Calculated properties

the C11b MoSi2 (112)[1-10] symmetric tilt GB with Al on Mo sites (segregant areal density 1.22 nm^-2) was studied in RPBE (remark: not checked against measurements), where its segregation energy from the same sort of site in bulk MoSi2 (negative if bound) (most stable site) equals -1.42 eV.